Calculations on the Σ3 (774)/(558)[1-10] asymmetric tilt grain boundary in bcc Ta with DFT-r2SCAN (remark: not checked against measurements; may depend on the cell's size) yield a separation energy per unit area with respect to the crystal's relaxed free surfaces of 4.52 J/m².
Calculations on the Σ83 (119)[1-10] symmetric tilt grain boundary in rock-salt TiC with DFT-r2SCAN (remark: not checked against measurements; a lower structure may exist) yield a separation energy per unit area with respect to the crystal's relaxed free surfaces of 3.06 J/m².
Calculations on the (32-51) twin in WC-type TaN with DFT-r2SCAN (remark: not checked against measurements) yield a separation energy per unit area with respect to the crystal's relaxed free surfaces of 3.76 J/m² and a work of cohesion of the perfect crystal across the grain-boundary planes of 6.73 J/m².
Calculations on the Σ3 [1-10] (55-4)/(-1-18) asymmetrical tilt grain boundary in bcc niobium with DFT-r2SCAN (remark: not checked against measurements) yield a separation energy per unit area with respect to the crystal's relaxed free surfaces of 4.48 J/m² and a work of cohesion of the perfect crystal across the grain-boundary planes of 5.07 J/m².
Calculations on the Σ33 [11-2](714) symmetric tilt CSL boundary in BCC W with DFT-r2SCAN (remark: not checked against measurements) yield a separation energy per unit area with respect to the crystal's relaxed free surfaces of 5.00 J/m² and a work of cohesion of the perfect crystal across the grain-boundary planes of 7.90 J/m².
Calculations on the Σ7 (111) twist grain boundary in diamond-cubic Ge with DFT-r2SCAN (remark: not checked against measurements; may depend on the cell's size) yield a separation energy per unit area with respect to the crystal's relaxed free surfaces of 2.08 J/m².
With DFT-r2SCAN, we obtain for the Σ9 (552)/(-1-12)[1-10] asymmetric tilt grain boundary in bcc Fe (remark: not checked against measurements; r2SCAN probably overstates its magnetism) a separation energy per unit area with respect to the crystal's relaxed free surfaces of 3.89 J/m².
Calculations on the asymmetric Σ11 CSL [1-10] tilt boundary joining the (441) and (-2-25) planes of two fcc silver grains with DFT-r2SCAN (remark: not checked against measurements; a lower structure may exist; may depend on the cell's size) yield a separation energy per unit area with respect to the crystal's relaxed free surfaces of 1.69 J/m².